Crystal & Case & Theory & Remark & Result \\
\hline
cubic BN (F-43m) with C on 6.25% of the N sites (5.3×10²¹ cm⁻³) & periodic array of neutral dopants, at the undoped r2SCAN lattice, no spin-orbit coupling & TASK on r2SCAN geometries & the same calculation in HSE06 missed its lab check; the mass is rough, as the band is strongly mixed & hole optical mass 0.744 m0; Drude plasma frequency 3.14 eV \\
Si-terminated C49-TiSi$_{2}$(021) (axes a < c < b) under thermal ALD of TiSi$_{2}$ with Ti(CH$_{3}$)Cl$_{3}$, SiHCl$_{3}$ and H$_{2}$ pulses in that sequence & doses: 10 Pa for 2 s then 100 Pa for 10 s then 100 Pa for 10 s, with 5 s purges & a mean-field microkinetic model on optB88-vdW//rev-vdW-DF2 (worse than guessing on published processes) & this model missed its lab check; the model has no sink for the precursor's carbon, so any that stays limits growth; some by-products' volatility is assumed; saturation is unsure, as dense layers rebuild the surface; etching, with solid C favoured; that may be false, as this functional puts deposition too far uphill; not yet steady & net GPC (Si, 200 °C) -0.30 atoms/nm²; net GPC (Ti, 200 °C) -0.15 atoms/nm² \\
amorphous BN (sp²-bonded) containing one interstitial Rh atom & charge q = -1, E$_{F}$ − E$_{VBM}$ = E$_{g}$/2, mean of the per-cell minimum-energy sites & r2SCAN+rVV10 on r2SCAN geometries & not checked against measurements; the glass is a bond-switching model; the glass settled further in some cells & solution energy with bulk rhodium as the reference state 1.37 eV; solution energy (atomic Rh reference) -4.42 eV \\
hydroxylated α-cristobalite SiO$_{2}$(101) (single silanols, 4.9 OH/nm²) & band of the Si-O stretch of OH bonded to Si (mixed with the motion of the slab's own bonds; 2 modes per cell) at the reacting site before the step O-HfCl3* + iPrOH → O-HfCl2(OiPr)* + HCl (earlier: HfCl4 binds at O-H and loses Cl as HCl), cell area 1.6 nm² & r2SCAN+rVV10 & not checked against measurements & I$_{IR}$ per cell (E ⊥ surface) 15 km/mol \\
bare (001) surface of monoclinic HfO$_{2}$ & C atom (in C3H7O; bonded to 3 H and C; one of 2 alike) of reacted iPrOH (split into C3H7O (on Hf) and H (on O)), surface concentration Γ = 0.95 nm⁻² & r2SCAN+rVV10 & the surface is metastable, as it has a lower form; other products may be lower & d_C-H 1.09 Å; d(C–C) 1.52 Å; height z (z = 0 at the top heavy atom of the adsorbate-free surface) 2.6 Å \\
antipolar orthorhombic (Pbca) Hf0.5Zr0.5O2 with Ho on 18.8% of the cation sites and compensating vacancies on 4.69% of the O sites & stress-free, one quasi-random Hf13Zr13Ho6O61 cell & HSE06 on r2SCAN+rVV10 geometries & not checked against measurements; the polar phase is strongly distorted; a more distorted form of the stress-free polar phase is lower; the antipolar phase is strongly distorted; a more distorted form of the stress-free antipolar phase is lower; 4f levels left out & energy of the highest filled state with respect to the polar Pca2_1 phase's, with the anions as the alignment reference 0.10 eV; conduction band edge relative to that of the polar Pca21 phase, with levels aligned at the anions 0.17 eV \\
wurtzite GaN & cadmium-iron pair (Cd$_{\mathrm{Ga}}$–Fe$_{\mathrm{Ga}}$), charge -1, spin 5/2, about Cs symmetry, nucleus: Fe with 4 N at 1.90 to 1.99 Å, part of the defect and with the most spin & DD-PBE0 on HSE06 geometries & transition-metal guests' couplings missed their lab check; the orbital term is left out, and may be large & isotropic component of the ⁵⁷Fe A tensor -14.4 MHz; axial component T of the ⁵⁷Fe hyperfine tensor (A∥ = a$_{iso}$ + 2T) -0.22 MHz \\
m-Hf$_{0.5}$Zr$_{0.5}$O$_{2}$ ($\bar{1}$11) slab in vacuum (P21/c, 6 cation layers) & alternating Hf and Zr planes, bare slab, 1 Ba replacing Hf plus 1 O vacancy per 44 Å² in-plane cell, dopants one cation layer below the surface & one-shot HSE06 on r2SCAN+rVV10 orbitals and geometries & not checked against measurements; the k-mesh can miss a band edge & ionization potential (IP) at the face nearest the dopants 6.96 eV; energy from the valence band maximum to the vacuum level at the far face 7.58 eV; electron affinity (EA) at the face closest to the dopants 2.04 eV; EA (far face) 2.67 eV; theoretical VBM–CBM gap (counting any surface states) 4.91 eV \\